GGA-PBE gives Mg substituting for Sc in ScNb3Re2 (Cm) (1 in 6) a substitutional energy of 1.2 eV. HSE06@PBE predicts that a neutral Kr interstitial in ZrO2 (Ccce) (under +2% of biaxial strain in the (110) plane, 24-atom cell) has a calculated largest gap near EF of 5.257 eV and a calculated energy gap between occupied and unoccupied states of 5.257 eV. Experiment gives ZrO2 (phase not stated) a band gap of 5.8 eV (gate oxide). PET-OMat-S (machine-learned potential) predicts that molybdic oxide (MoO3) (P4/nmm) has a highest zone-center phonon frequency of the computed cell of 934.7 cm⁻¹. GGA-PBE gives the (100) surface plane of Ga3As2Sb (Imm2) (d_slab = 8.3 Å) (remark: doubtful: it includes the strain energy of another functional's geometry) a specific surface energy of 0.5 J m⁻². r²SCAN predicts that a P_Si center (site 1 of 3) in ordered Ge0.1Si0.9 (I-4) (1 out of 27) has an a of 8.603 Å, a cell length c of 5.448 Å, a ⟨dNN⟩ (dopant site, 4-fold coordination) of 2.335 Å and an atomic volume change ΔΩ/Ω0 of -0.890 %. GGA-PBE predicts that a neutral Si-on-Hf antisite in HfSiC2 (R3m) (28-atom cell) has a mean radial shift ⟨Δr⟩ of the defect's first neighbours (negative if inward) of -0.184 Å and a largest atomic shift in the host crystal of 0.223 Å. DFT-LDA predicts that ordered In0.5Ga0.5Sb0.5As0.5 (P3m1) has an a of 4.252 Å and a cell length c of 7.091 Å. MACE-MPA-0 (machine-learned potential) predicts that a neutral Zr-on-Hf antisite (site 2 of 2) in HfZrS2Te2 (Pm) (24-atom cell, from the pure elements) (remark: doubtful: it includes the strain energy of another functional's geometry) has a formation enthalpy of 0.0 eV. GGA-PBE gives ScTaAlGaSi2 (C2) an a of 5.084 Å, a b lattice parameter of 8.643 Å, a cell length c of 5.154 Å, a mass density of 6.301 g/cc, a nearest-neighbor distance averaged over all atoms of 2.673 Å and a mean bond length at the Ga site for 10-fold coordination of 2.829 Å. PET-OMAD-S (machine-learned potential) gives the (111) surface plane of fcc metallic rhodium (d_slab = 6.5 Å) a specific surface energy of 2.1 J m⁻². PBE+D4 gives a sheet of In2TeSe (R3m) (1 layer) a heat of formation of -0.3 eV/atom. SevenNet-0 (machine-learned potential) predicts that a Bi_Zr center in ordered Hf0.5Zr0.5O2 (P-4m2) (1 out of 4) has a substitutional energy of 7.2 eV. revTPSS gives Ca9SnGe2O3 (P-3m1) (remark: doubtful: it includes the strain energy of another functional's geometry) a heat of formation of -1.6 eV/atom. PET-OMAD-S (machine-learned potential) predicts that ordered Hf0.5Ti0.5B2 (Immm) has an average volume per atom of 9 Å³/atom. GGA-PBE gives ordered Ba3Si0.5Ge0.5O5 (I-42m) an a of 7.426 Å and a cell length c of 11.57 Å. DFT-LDA predicts that the (100) surface of TiNbO4 (P-421m) (9.4 Å film) has a valence band maximum below the vacuum level of 4.9 eV.